First-principles data

Calculations on Au6Rb4S2Se3 [P31m, no. 157] with r²SCAN+rVV10 yield a mean Bader basin volume (Rb) of 27.8 Å³, a mean Bader basin volume (Au) of 30.6 Å³, a mean Bader basin volume (Se) of 34.8 Å³ and a mean Bader basin volume (S) of 23.3 Å³.

With r²SCAN, we obtain for IrScZn4 [F-43m, no. 216] a mean Bader basin volume (Sc) of 10.4 Å³, a mean Bader basin volume (Ir) of 23.5 Å³ and a mean Bader basin volume (Zn) of 12.8 Å³.

Calculations on Co3IrSe8 [C2/m, no. 12] with r²SCAN+rVV10 yield a mean Bader basin volume (Co) of 10.3 Å³, a mean Bader basin volume (Ir) of 16.8 Å³ and a mean Bader basin volume (Se) of 21.5 Å³.

With r²SCAN+rVV10, we obtain for PdRhSr6 [C2/m, no. 12] a mean Bader basin volume (Sr) of 35.8 Å³, a mean Bader basin volume (Rh) of 62.0 Å³ and a mean Bader basin volume (Pd) of 56.1 Å³.